Simulation summary

compound, symmetry, method, spontaneous polarization [μC cm⁻²], measured
K2Ag2SnTe4, "Fmm2, no. 42", "r2SCAN+rVV10, at 0 K, by one route", 7.7, -
TlCl3, "C2/m, no. 12", "r2SCAN+rVV10, at 0 K, by one route", 0.0, -
WO3, "Ima2, no. 46", "r2SCAN, at 0 K, by one route", 69.4, -
K2C2O4·H2O, C2/c, "r2SCAN+rVV10, at 0 K, by one route", 0.0, -
SrNbO2N, "I4cm, no. 108", "r2SCAN, at 0 K, by one route", 81.5, -
orthorhombic KCdF3, -, "r2SCAN, at 0 K, by one route", 0.0, -
ZrSn2F8, "C2, no. 5", "rev-vdW-DF2, at 0 K, by one route", 28.9, -
Sn2SiF8, "C2, no. 5", "rev-vdW-DF2, at 0 K, by one route", 28.0, -
BiBr2F, "Immm, no. 71", "vdW-DF-cx, at 0 K, by one route", 0.0, -
Cd2Nb2O7, "Ima2, no. 46", "r2SCAN, at 0 K, by one route", 30.3, "Cd2Nb2O7 (pyrochlore type, Fd-3m): spontaneous polarisation = 6 μC/cm² (88 K, approximate)"
AgZnScSe3, "R3m, no. 160", "r2SCAN, at 0 K, by one route", 4.7, -
Ti3Sn4Ge2F24, "C2, no. 5", "rev-vdW-DF2, at 0 K, by one route", 40.6, -
CaBrCl, "Pca2_1, no. 29", "r2SCAN, at 0 K, by one route", 22.3, -
NbReO6, "I4mm, no. 107", "vdW-DF-cx, at 0 K, by one route", 57.5, -
LiBe2BS4, "I-4, no. 82", "r2SCAN, at 0 K, by one route", 0.0, -
K2TiTe2Se, "Cmc2_1, no. 36", "r2SCAN+rVV10, at 0 K, by one route", 9.0, -
Pb3Ti2O7, "Pmmn, no. 59", "r2SCAN+rVV10, at 0 K, by one route", 0.0, -
LiMnF3, "R3c, no. 161", "r2SCAN+U, at 0 K, by one route", 40.2, -
Li3SbS4, "Pmn2_1, no. 31", "r2SCAN+rVV10, at 0 K, by one route", 58.2, -
MoO3·H2O, "Cmc2_1, no. 36", "r2SCAN+rVV10, at 0 K, by one route", 37.4, -
Sr2BiNbO6, "R3, no. 146", "r2SCAN, at 0 K, by one route", 62.5, -
CoO(OH), "R3m, no. 160", "r2SCAN+rVV10, at 0 K, by one route", 26.2, -
ScO(OH), R3m, "r2SCAN+rVV10, at 0 K, by one route", 44.8, -
tetragonal tungsten bronze Sr3TiNb4O15, "P4bm, no. 100", "r2SCAN, at 0 K, by one route", 33.1, -